Calculated properties

the bcc Mo(110) / Al-terminated θ-CuAl2(110) junction (stack given from the bottom upwards, 15:5 matched surface cells, coherency strain up to 2.8%, azimuthal misorientation 2° between successive crystals' close-packed rows) was studied in PBEsol (remark: the same calculation in r2SCAN missed its lab check; an idealized interface), where its work of adhesion of CuAl2 on Mo equals 3.29 J/m2.
Within RPBE, the fcc Cu(111) / 7 atomic planes of bcc Ta(110) / fcc Cu(111) junction (listed from the bottom up, matched at 14:10:14 surface cells, strained by up to 2.1%, each crystal's close-packed rows turned from the last one's by 9° then 9°, the two leads aligned) (remark: the same calculation in r2SCAN missed its lab check; an idealized interface) is found to have an interfacial adhesion energy between the Ta and the upper Cu of 2.77 J/m2.
Within r2SCAN, the bcc Mo(110) / MnP-type PtSi(010) junction (stack given from the bottom upwards, 14:3 matched surface cells, coherency strain up to 2.1%, azimuthal misorientation 6° between successive crystals' close-packed rows) (remark: this method missed its lab check; an idealized interface) is found to have a work of adhesion of PtSi on Mo of 3.54 J/m2.
Within r2SCAN, the bcc Mo(110)/7-atomic-layer hcp Ti(0001)/bcc Mo(110) sandwich (bottom → top, 15:14:15 surface cells, ε_max = 0.9%, close-packed rows ∥) (remark: this method missed its lab check; an idealized interface) is found to have an interfacial adhesion energy between the Ti and the upper Mo of 4.80 J/m2.
Within r2SCAN, the Ti-terminated rock-salt TiN(111) / CsCl-type RuAl(110) junction (listed from the bottom up, matched at 10:6 surface cells, strained by up to 1.2%, each crystal's close-packed rows turned from the last one's by 19°) (remark: this method missed its lab check; an idealized interface) is found to have an adhesion work Wa of RuAl on underlying TiN of 4.73 J/m2.
Within PBEsol, the coincidence interface of Mo(001) with TiN(001) (matched at 8:9 surface cells, rotated by 45°, TiN strained by -0.7% and -0.7%) (remark: the same calculation in r2SCAN missed its lab check; an idealized interface; a lower structure may exist) is found to have a W_adh of 2.49 J/m2 and a work of separation for cleavage at the interface, each surface retaining its interfacial atoms of 2.60 J/m2.
the bcc W(110) / Mo-terminated A15 Mo3Si(001) junction (stack given from the bottom upwards, 20:6 matched surface cells, coherency strain up to 1.7%, azimuthal misorientation 10° between successive crystals' close-packed rows) was studied in PBEsol (remark: the same calculation in r2SCAN missed its lab check; an idealized interface; a lower structure may exist), where its work of adhesion of Mo3Si on W equals 5.35 J/m2.
the hcp Ru(0001) / L10 TiAl(101) junction (layers bottom-up, 4:2 surface cells, max. strain 2.7%, close-packed directions parallel) was studied in PBEsol (remark: the same calculation in r2SCAN missed its lab check; an idealized interface), where its work of adhesion of TiAl on Ru equals 5.34 J/m2.
Within r2SCAN, the rock-salt TaC(001) / hcp Ru(0001) junction (listed from the bottom up, matched at 3:5 surface cells, strained by up to 2.5%, each crystal's close-packed rows turned from the last one's by 14°) (remark: this method missed its lab check; an idealized interface) is found to have an adhesion work Wa of Ru on underlying TaC of 3.12 J/m2.
Within RPBE, the coincidence interface of Cu(111) with Ru(0001) (coincidence lattice with 13:12 surface cells, θ = 16.1°, ε(Ru) = -2.7%, -2.7%) (remark: the same calculation in r2SCAN missed its lab check; an idealized interface) is found to have a W_adh of 2.55 J/m2.
Within PBEsol, the bcc Mo(110) / C11b WSi2(110) junction (stack given from the bottom upwards, 10:4 matched surface cells, coherency strain up to 0.7%, azimuthal misorientation 5° between successive crystals' close-packed rows) (remark: the same calculation in r2SCAN missed its lab check; an idealized interface; a lower structure may exist) is found to have a work of adhesion of WSi2 on Mo of 4.75 J/m2.
the D022 Al3Nb(112) / 7 atomic planes of Ta-terminated rock-salt TaN(111) / D022 Al3Nb(112) junction (bottom layer first, near-coincidence cell with 3, 10 and 3 surface unit cells, strain no more than 1.4%, twist angles between neighbouring crystals' close-packed directions θ1 = 28°, θ2 = 28°, parallel lead orientations (no twin)) was studied in PBEsol (remark: the same calculation in r2SCAN missed its lab check; an idealized interface; a lower structure may exist), where its work of adhesion, TaN and upper Al3Nb equals 4.18 J/m2.
Within PBEsol, the hcp Ru(0001) / 4 atomic planes of hcp Ti(0001) / fcc Rh(111) junction (listed from the bottom up, matched at 16:13:16 surface cells, strained by up to 1.2%, each crystal's close-packed rows turned from the last one's by 14° then 14°) (remark: the same calculation in r2SCAN missed its lab check; an idealized interface) is found to have a work of adhesion (between the lower Ru and the Ti) of 5.29 J/m² and an interfacial adhesion energy between the Ti and the upper Rh of 5.71 J/m2.
Within r2SCAN, the Mo(110)/TaSi2(0001) contact (bcc Mo, C40 TaSi2) (stack given from the bottom upwards, 11:4 matched surface cells, coherency strain up to 2.2%, azimuthal misorientation 11° between successive crystals' close-packed rows) (remark: this method missed its lab check; an idealized interface) is found to have a work of adhesion of TaSi2 on Mo of 4.41 J/m2.
Within RPBE, the Al-terminated θ-CuAl2(110) / L12 Al3Sc(111) junction (layers bottom-up, 4:3 surface cells, max. strain 2.1%, close-packed directions parallel) (remark: the same calculation in r2SCAN missed its lab check; an idealized interface) is found to have an adhesion work Wa of Al3Sc on underlying CuAl2 of 1.52 J/m2.
the fcc-Rh(111)/bcc-Mo(110)/fcc-Rh(111) double interface enclosing 2 atomic planes of Mo (bottom-to-top order, 6:5:6 commensurate interface supercell (surface cells per layer), max. strain 3%, layer-to-layer twist of close-packed rows 19°, then 19°, top electrode twinned with respect to the bottom one) was studied in PBEsol (remark: the same calculation in r2SCAN missed its lab check; an idealized interface), where its interfacial adhesion energy between the Mo and the upper Rh equals 5.00 J/m2.
the MnP-type NiSi(010) / 4 atomic planes of rock-salt TiN(001) / MnP-type NiSi(010) junction (stack listed bottom to top, 5:16:5 surface unit cells, maximum strain 3%, twist between close-packed rows of successive crystals 3° then 3°) was studied in r2SCAN (remark: this method missed its lab check; an idealized interface; a lower structure may exist), where its work of adhesion (between the lower NiSi and the TiN) equals 1.24 J/m² and its work of adhesion, TiN and upper NiSi equals 1.30 J/m2.
Within RPBE, the interface between NaCl-type TaC(001) and fcc Cu(111) (stack given from the bottom upwards, 5:9 matched surface cells, coherency strain up to 1%, azimuthal misorientation 16° between successive crystals' close-packed rows) (remark: the same calculation in r2SCAN missed its lab check; an idealized interface) is found to have an adhesion work Wa of Cu on underlying TaC of 1.34 J/m2.
the (110)-oriented bcc Mo/CsCl-type NiAl heterojunction (stack given from the bottom upwards, 6:4 matched surface cells, coherency strain up to 2.5%, azimuthal misorientation 16° between successive crystals' close-packed rows) was studied in PBEsol (remark: the same calculation in r2SCAN missed its lab check; an idealized interface), where its work of adhesion of NiAl on Mo equals 3.88 J/m2.
the fcc Cu(111) / fluorite PtAl2(110) junction (stack given from the bottom upwards, 14:3 matched surface cells, coherency strain up to 2.4%, azimuthal misorientation 4° between successive crystals' close-packed rows) was studied in RPBE (remark: the same calculation in r2SCAN missed its lab check; an idealized interface), where its work of adhesion of PtAl2 on Cu equals 1.91 J/m2.
the hcp Ru(0001) / Si-terminated fluorite NiSi2(111) junction (listed from the bottom up, matched at 13:7 surface cells, strained by up to 1.7%, each crystal's close-packed rows turned from the last one's by 5°) was studied in PBEsol (remark: the same calculation in r2SCAN missed its lab check; an idealized interface), where its work of adhesion of NiSi2 on Ru equals 3.85 J/m2.
the bcc-W(110)/7-monolayer bcc-Mo(110)/bcc-W(110) stack (layers bottom-up, max. strain 0.4%, close-packed directions parallel) was studied in r2SCAN (remark: this method missed its lab check; an idealized interface), where its interfacial adhesion energy between the Mo and the upper W equals 6.60 J/m2.
Within r2SCAN, the coincidence interface of Si-terminated CoSi2(111) with N-terminated wurtzite AlN(000-1) (near-coincidence 9:13 cell, rotated through 13.9°, AlN layer under 0.7% and 0.7% in-plane strain) (remark: this method missed its lab check; an idealized interface; depends a little on the partner's thickness) is found to have a W_adh of 3.28 J/m2.
the bcc Mo(110) / P63/mmc Al3Ir(11-20) junction (listed from the bottom up, matched at 9:1 surface cells, strained by up to 2.8%, close-packed rows parallel) was studied in PBEsol (remark: the same calculation in r2SCAN missed its lab check; an idealized interface), where its work of adhesion of Al3Ir on Mo equals 4.25 J/m2.
the N-terminated rock-salt TaN(111) / C54 TiSi2(001) junction (lowermost crystal listed first, lattice-matched at 7:3 surface cells with up to 0.3% strain, close-packed rows rotated in plane by 18° from the preceding crystal's, axes a, b, c in order of increasing length) was studied in r2SCAN (remark: this method missed its lab check; an idealized interface), where its adhesion work Wa of TiSi2 on underlying TaN equals 1.40 J/m2.
Within PBEsol, the coincidence interface of Cu(111) with Ta-terminated rock-salt TaN(111) (matched at 13:9 surface cells, rotated by 13.9°, TaN strained by -2.3% and -2.3%) (remark: the same calculation in r2SCAN missed its lab check; an idealized interface; the partner has distorted) is found to have a W_adh of 4.32 J/m2.
Within r2SCAN, the bcc Mo(110) / C11b MoSi2(110) junction (stack given from the bottom upwards, 10:4 matched surface cells, coherency strain up to 0.7%, azimuthal misorientation 4° between successive crystals' close-packed rows) (remark: this method missed its lab check; an idealized interface) is found to have a work of adhesion of MoSi2 on Mo of 4.27 J/m2.
the fcc Ir(111) / Al-terminated θ-CuAl2(110) junction (listed from the bottom up, matched at 3:1 surface cells, strained by up to 2%, close-packed rows parallel) was studied in PBEsol (remark: the same calculation in r2SCAN missed its lab check; an idealized interface), where its work of adhesion of CuAl2 on Ir equals 3.75 J/m2.
Within r2SCAN, the hcp Ru(0001) / L12 Ni3Si(111) junction (stack given from the bottom upwards, 13:4 matched surface cells, coherency strain up to 0.2%, azimuthal misorientation 14° between successive crystals' close-packed rows) (remark: this method missed its lab check; an idealized interface; it has moments that may be an artifact) is found to have a work of adhesion of Ni3Si on Ru of 3.95 J/m2.
the fcc-Rh(111)/bcc-Ta(110)/fcc-Rh(111) double interface enclosing 4 atomic planes of Ta (bottom layer first, near-coincidence cell with 11, 9 and 11 surface unit cells, strain no more than 0.4%, twist angles between neighbouring crystals' close-packed directions θ1 = 5°, θ2 = 5°, parallel lead orientations (no twin)) was studied in RPBE (remark: the same calculation in r2SCAN missed its lab check; an idealized interface), where its interfacial adhesion energy between the Ta and the upper Rh equals 4.79 J/m2.
the CsCl-type RuAl(110) / Si-terminated fluorite CoSi2(111) junction (listed from the bottom up, strained by up to 2.1%, each crystal's close-packed rows turned from the last one's by 9°) was studied in RPBE (remark: the same calculation in r2SCAN missed its lab check; an idealized interface), where its adhesion work Wa of CoSi2 on underlying RuAl equals 2.72 J/m2.
Within r2SCAN, the fcc Rh(111)/NaCl-type TaN(001) (4 atomic layers)/fcc Rh(111) stack (bottom-to-top order, 15:10:15 commensurate interface supercell (surface cells per layer), max. strain 2.2%, layer-to-layer twist of close-packed rows 4°, then 4°, top electrode twinned with respect to the bottom one) (remark: this method missed its lab check; an idealized interface; it has moments that may be an artifact) is found to have an interfacial adhesion energy of the top Rh on TaN of 4.14 J/m2.